DFT results

1. amorphous Sb24As17Se51Te8: r2SCAN+rVV10 (remark: a learned potential made the glass; this method failed its lab check; its conductivities tend to be low) κ_AF at 100 K 0.142 W/m-K, κ_AF at 150 K 0.150 W/m-K, κ_AF at 200 K 0.153 W/m-K, κ_AF at 250 K 0.155 W/m-K, κ_AF at 400 K 0.157 W/m-K, κ_AF at 500 K 0.157 W/m-K
2. amorphous Al-Hf-La-O-N (cation ratio Al:Hf:La = 67:17:16, N/(N+O) = 0.42): r2SCAN+rVV10 (remark: a learned potential made the glass; this method failed its lab check; its conductivities tend to be low) κ_AF at 100 K 0.346 W/m-K, κ_AF at 150 K 0.523 W/m-K, κ_AF at 200 K 0.662 W/m-K, κ_AF at 250 K 0.767 W/m-K, κ_AF at 400 K 0.944 W/m-K, κ_AF at 500 K 1.00 W/m-K
3. amorphous La61Nb39 oxide: r2SCAN+rVV10 (remark: a learned potential made the glass; this method failed its lab check; its conductivities tend to be low) κ_AF at 600 K 0.809 W/m-K
4. amorphous Si0.722N0.278:H (10 at.% H, 2.243 g/cc): r2SCAN+rVV10 (remark: a learned potential made the glass; this method failed its lab check; its conductivities tend to be low) κ_AF at 100 K 0.376 W/m-K, κ_AF at 150 K 0.521 W/m-K, κ_AF at 200 K 0.610 W/m-K, κ_AF at 250 K 0.666 W/m-K, κ_AF at 400 K 0.747 W/m-K, κ_AF at 500 K 0.770 W/m-K
5. amorphous Si-Sr-O-N (cation ratio Si:Sr = 70:30, N/(N+O) = 0.18): r2SCAN+rVV10 (remark: a learned potential made the glass; this method failed its lab check; its conductivities tend to be low) κ_AF at 600 K 0.859 W/m-K
6. amorphous As–Sb–S (8 at.% As, 60 at.% Sb and 32 at.% S): r2SCAN+rVV10 (remark: a learned potential made the glass; this method failed its lab check; its conductivities tend to be low) κ_AF at 600 K 0.172 W/m-K
7. an amorphous solid of 72.2% SiO2, 27.8% Na2O by moles: r2SCAN+rVV10 (remark: a learned potential made the glass; this method failed its lab check; its conductivities tend to be low) κ_AF at 100 K 0.447 W/m-K, κ_AF at 150 K 0.592 W/m-K, κ_AF at 200 K 0.686 W/m-K, κ_AF at 250 K 0.752 W/m-K, κ_AF at 400 K 0.866 W/m-K, κ_AF at 500 K 0.907 W/m-K
8. amorphous gallium zinc oxide (Zn/(Ga+Zn) = 0.05): r2SCAN+rVV10 (remark: a learned potential made the glass; this method failed its lab check; its conductivities tend to be low) κ_AF at 600 K 1.05 W/m-K
9. amorphous Ge–Te–Se (22 at.% Ge, 39 at.% Te and 39 at.% Se): r2SCAN+rVV10 (remark: a learned potential made the glass; this method failed its lab check; its conductivities tend to be low) κ_AF at 600 K 0.125 W/m-K
10. amorphous SiAlOx (Si:Al = 64:36): r2SCAN+rVV10 (remark: a learned potential made the glass; this method failed its lab check; its conductivities tend to be low) κ_AF at 100 K 0.438 W/m-K, κ_AF at 150 K 0.622 W/m-K, κ_AF at 200 K 0.753 W/m-K, κ_AF at 250 K 0.848 W/m-K, κ_AF at 400 K 1.02 W/m-K, κ_AF at 500 K 1.08 W/m-K
11. amorphous Si64Ca36 oxynitride with 29% N: r2SCAN+rVV10 (remark: a learned potential made the glass; this method failed its lab check; its conductivities tend to be low) κ_AF at 100 K 0.444 W/m-K, κ_AF at 150 K 0.620 W/m-K, κ_AF at 200 K 0.739 W/m-K, κ_AF at 250 K 0.821 W/m-K, κ_AF at 400 K 0.962 W/m-K, κ_AF at 500 K 1.01 W/m-K
12. amorphous hafnium yttrium oxide (Y/(Hf+Y) = 0.06): r2SCAN+rVV10 (remark: a learned potential made the glass; this method failed its lab check; its conductivities tend to be low) κ_AF at 600 K 0.989 W/m-K
13. amorphous Ga78Sn22 oxide: r2SCAN+rVV10 (remark: a learned potential made the glass; this method failed its lab check; its conductivities tend to be low) κ_AF at 100 K 0.465 W/m-K, κ_AF at 150 K 0.626 W/m-K, κ_AF at 200 K 0.735 W/m-K, κ_AF at 250 K 0.812 W/m-K, κ_AF at 400 K 0.932 W/m-K, κ_AF at 500 K 0.969 W/m-K
14. amorphous Si91O9 at 2.122 g/cm³: r2SCAN+rVV10 (remark: a learned potential made the glass; this method failed its lab check; its conductivities tend to be low) κ_AF at 600 K 0.725 W/m-K
15. amorphous ZrHfTiLuOx (Zr:Hf:Ti:Lu = 46:24:16:14): r2SCAN+rVV10 (remark: a learned potential made the glass; this method failed its lab check; its conductivities tend to be low) κ_AF at 100 K 0.422 W/m-K, κ_AF at 150 K 0.602 W/m-K, κ_AF at 200 K 0.737 W/m-K, κ_AF at 250 K 0.833 W/m-K, κ_AF at 400 K 0.986 W/m-K, κ_AF at 500 K 1.03 W/m-K
16. amorphous ZnGaWOx (Zn:Ga:W = 71:15:14): r2SCAN+rVV10 (remark: a learned potential made the glass; this method failed its lab check; its conductivities tend to be low) κ_AF at 100 K 0.416 W/m-K, κ_AF at 150 K 0.526 W/m-K, κ_AF at 200 K 0.598 W/m-K, κ_AF at 250 K 0.647 W/m-K, κ_AF at 400 K 0.723 W/m-K, κ_AF at 500 K 0.746 W/m-K
17. amorphous In7Se69Te24: r2SCAN+rVV10 (remark: a learned potential made the glass; this method failed its lab check; its conductivities tend to be low) κ_AF at 600 K 0.139 W/m-K
18. amorphous Al60Si40 oxynitride with 31% N: r2SCAN+rVV10 (remark: a learned potential made the glass; this method failed its lab check; its conductivities tend to be low) κ_AF at 600 K 1.63 W/m-K
19. amorphous TaTiAlNbOx (Ta:Ti:Al:Nb = 51:28:16:5): r2SCAN+rVV10 (remark: a learned potential made the glass; this method failed its lab check; its conductivities tend to be low) κ_AF at 100 K 0.379 W/m-K, κ_AF at 150 K 0.531 W/m-K, κ_AF at 200 K 0.643 W/m-K, κ_AF at 250 K 0.726 W/m-K, κ_AF at 400 K 0.871 W/m-K, κ_AF at 500 K 0.919 W/m-K
20. amorphous SnInSiWOx (Sn:In:Si:W = 64:17:10:9): r2SCAN+rVV10 (remark: a learned potential made the glass; this method failed its lab check; its conductivities tend to be low) κ_AF at 600 K 0.813 W/m-K
21. amorphous Ge–Sb–Te–Se (32 at.% Ge, 29 at.% Sb, 29 at.% Te and 10 at.% Se): r2SCAN+rVV10 (remark: a learned potential made the glass; this method failed its lab check; its conductivities tend to be low) κ_AF at 100 K 0.151 W/m-K, κ_AF at 150 K 0.158 W/m-K, κ_AF at 200 K 0.161 W/m-K, κ_AF at 250 K 0.162 W/m-K, κ_AF at 400 K 0.164 W/m-K, κ_AF at 500 K 0.164 W/m-K
22. amorphous Al-Sr-La-O-N (cation ratio Al:Sr:La = 75:15:10, N/(N+O) = 0.36): r2SCAN+rVV10 (remark: a learned potential made the glass; this method failed its lab check; its conductivities tend to be low) κ_AF at 100 K 0.395 W/m-K, κ_AF at 150 K 0.601 W/m-K, κ_AF at 200 K 0.755 W/m-K, κ_AF at 250 K 0.867 W/m-K, κ_AF at 400 K 1.05 W/m-K, κ_AF at 500 K 1.11 W/m-K
23. amorphous hafnium titanium oxide (Ti/(Hf+Ti) = 0.47): r2SCAN+rVV10 (remark: a learned potential made the glass; this method failed its lab check; its conductivities tend to be low) κ_AF at 600 K 1.10 W/m-K
24. amorphous Hf-Al-Sc-O-N (cation ratio Hf:Al:Sc = 60:25:15, N/(N+O) = 0.5): r2SCAN+rVV10 (remark: a learned potential made the glass; this method failed its lab check; its conductivities tend to be low) κ_AF at 100 K 0.370 W/m-K, κ_AF at 150 K 0.519 W/m-K, κ_AF at 200 K 0.639 W/m-K, κ_AF at 250 K 0.729 W/m-K, κ_AF at 400 K 0.880 W/m-K, κ_AF at 500 K 0.929 W/m-K
25. amorphous tantalum titanium oxide (Ti/(Ta+Ti) = 0.13): r2SCAN+rVV10 (remark: a learned potential made the glass; this method failed its lab check; its conductivities tend to be low) κ_AF at 600 K 0.847 W/m-K
26. amorphous zirconium titanium oxide (Zr0.84Ti0.16O2): r2SCAN+rVV10 (remark: a learned potential made the glass; this method failed its lab check; its conductivities tend to be low) κ_AF at 600 K 1.25 W/m-K
27. amorphous SiGeWTiOx (Si:Ge:W:Ti = 40:28:24:8): r2SCAN+rVV10 (remark: a learned potential made the glass; this method failed its lab check; its conductivities tend to be low) κ_AF at 600 K 0.615 W/m-K
28. amorphous AlBZrOx (Al:B:Zr = 50:45:5): r2SCAN+rVV10 (remark: a learned potential made the glass; this method failed its lab check; its conductivities tend to be low) κ_AF at 100 K 0.419 W/m-K, κ_AF at 150 K 0.613 W/m-K, κ_AF at 200 K 0.756 W/m-K, κ_AF at 250 K 0.861 W/m-K, κ_AF at 400 K 1.04 W/m-K, κ_AF at 500 K 1.11 W/m-K
29. amorphous Si-Al-Ca-O-N (cation ratio Si:Al:Ca = 69:17:14, N/(N+O) = 0.25): r2SCAN+rVV10 (remark: a learned potential made the glass; this method failed its lab check; its conductivities tend to be low) κ_AF at 100 K 0.429 W/m-K, κ_AF at 150 K 0.632 W/m-K, κ_AF at 200 K 0.778 W/m-K, κ_AF at 250 K 0.884 W/m-K, κ_AF at 400 K 1.07 W/m-K, κ_AF at 500 K 1.14 W/m-K
30. amorphous HfAlSiTiOx (Hf:Al:Si:Ti = 57:31:6:6): r2SCAN+rVV10 (remark: a learned potential made the glass; this method failed its lab check; its conductivities tend to be low) κ_AF at 100 K 0.373 W/m-K, κ_AF at 150 K 0.543 W/m-K, κ_AF at 200 K 0.679 W/m-K, κ_AF at 250 K 0.781 W/m-K, κ_AF at 400 K 0.952 W/m-K, κ_AF at 500 K 1.01 W/m-K
31. amorphous Zn44In30Ga26 oxide: r2SCAN+rVV10 (remark: a learned potential made the glass; this method failed its lab check; its conductivities tend to be low) κ_AF at 600 K 0.880 W/m-K
32. amorphous HfSiLaOx (Hf:Si:La = 56:26:18): r2SCAN+rVV10 (remark: a learned potential made the glass; this method failed its lab check; its conductivities tend to be low) κ_AF at 100 K 0.351 W/m-K, κ_AF at 150 K 0.471 W/m-K, κ_AF at 200 K 0.559 W/m-K, κ_AF at 250 K 0.623 W/m-K, κ_AF at 400 K 0.730 W/m-K, κ_AF at 500 K 0.764 W/m-K